Calculated properties

When the initial uptake of HfCl4 after the inhibitor pyridine (100 Pa; a full layer wherever it stays) on bare TiN(100) versus amorphous SiO2 with 4.1 OH per nm² (precursor at 10 Pa) is calculated with transition-state theory on r2SCAN+rVV10 (no better than guessing on published processes) (remark: this method missed its lab check on sticking probabilities; first steps on ideal surfaces, not a film's selectivity; one patch of a glass that a learned potential made; the slab has a lower form; this approach missed its lab check on selectivity; uptake on TiN(100) is rough), the orders of magnitude in uptake-rate ratio, TiN(100) over SiO₂, at 150 °C is -17.8.